| Crystal | Symmetry | System | Method | Density of states within about 0.2 eV of the Fermi level [states/eV per atom] |
|---|---|---|---|---|
| Mo4S3Te5 | Pm | sheet, 1 layer | LDA | 0.315 |